DFT results

TiBrI2 [Ama2] | rVV10 (remark: doubtful: the k-mesh, or the interpolation on it, may be too coarse) | density of states within about 0.2 eV of the Fermi level 0.962 states/eV per atom | spin polarisation near the Fermi level 52.10 % | largest spin moment on one atom 0.150 μB
D022 Pt3V [I4/mmm, No. 139], spin polarization neglected | DFT-r2SCAN | density of states within about 0.4 eV of the Fermi level 0.913 states/eV per atom
ordered Sn0.2Si0.8C [Cm, No. 8] | DFT-r2SCAN | formation energy -0.09 eV per atom
C2As2F12N2Te4 [P21/c], at 2 GPa | HSE06+D3(BJ) | mean electron effective mass 1.68 electron masses